TPSS run on ordered CdSe₀.₂Te₀.₈ (space group Imm2) finished: average electron effective mass = 0.07 m_0
PBEsol run on PbY2ZrO6 (space group I-42m) (remark: doubtful) finished: average electron effective mass = 1.62 m_0
PBE run on ordered ZnSe₀.₅Te₀.₅ (space group P4̄m2) finished: average electron effective mass = 0.08 m_0
PBEsol run on alpha-cristobalite silicon(IV) oxide (space group P4₁2₁2), at 6 GPa finished: average electron effective mass = 0.47 m_0 [observed: SiO2 (amorphous): electron mass 0.5 m_e (film, tunnelling effective mass, thermally grown thin oxide, Fowler-Nordheim tunnelling)]
AM05 run on titanium(IV) oxide(B) (space group C2/m), ε_[001] = +2.4%, uniaxial finished: average electron effective mass = 1.77 m_0 [observed: unstrained TiO2 (anatase, I41/amd): electron mass 1 m_e (approximate)]
r²SCAN run on Al₃Ga₃P₄As₂ (space group Pmm2) finished: average electron effective mass = 0.36 m_0
RPBE run on Ge₂Y₂Te₅ (space group P3̄m1) finished: average electron effective mass = 0.53 m_0
PBE run on Ga₂ScLaO₆ (space group P4/mmm), same cell size and shape as LaYGa₂O₆ finished: average electron effective mass = 0.94 m_0
PBE+D3(BJ) run on AlInO₃ (space group R32), -1.5% (112̄0) biaxial strain finished: average electron effective mass = 0.26 m_0
LDA+U run on Li2InGaO4 (space group P-6m2) finished: average electron effective mass = 0.31 m_0
PBEsol run on Cd3ZnSe4 (space group P3m1), -2.25% biaxial strain in the (0001) plane, other dimensions held finished: average electron effective mass = 0.07 m_0
PBE run on AlGa₂As₃ (space group C222₁) finished: average electron effective mass = 0.04 m_0
r²SCAN run on NaScZn4P4 (space group P2/m) finished: average electron effective mass = 0.36 m_0
PBEsol run on VCaAsO₆ (space group Cm), +0.5% (001) biaxial strain (remark: doubtful) finished: average electron effective mass = 4.56 m_0
PBEsol run on In5P4As (space group I-4) finished: average electron effective mass = 0.03 m_0
PBEsol run on Zn2SnGeO6 (space group R3), +1.6% biaxial strain in the (10-10) plane, other dimensions held finished: average electron effective mass = 0.18 m_0
PBEsol run on Al₃P₂As (space group P3m1) finished: average electron effective mass = 0.32 m_0
LDA run on MgO (space group P63mc) finished: average electron effective mass = 0.31 m_0
PBEsol run on MgBaTe₂O₇ (space group Ama2), ε_[100] = -3%, uniaxial finished: average electron effective mass = 1.07 m_0
LDA run on rutile ZnF2 (space group P42/mnm), +0.8% biaxial strain in the (001) plane finished: average electron effective mass = 0.42 m_0
GFN1-xTB (tight binding) run on W4S5Se3 (space group P3m1), -1% biaxial strain in the (0001) plane (remark: doubtful) finished: average electron effective mass = 0.63 m_0
PBEsol run on Ba3HfTi2O9 (space group Cmm2) finished: average electron effective mass = 0.63 m_0
PBEsol+D3(BJ) run on SnPbBr₆ (space group R3) finished: average electron effective mass = 1.09 m_0
optB88-vdW run on ordered Hg₀.₅Zn₀.₅SnO₃ (space group R3), +1.2% (0001) biaxial strain finished: average electron effective mass = 0.11 m_0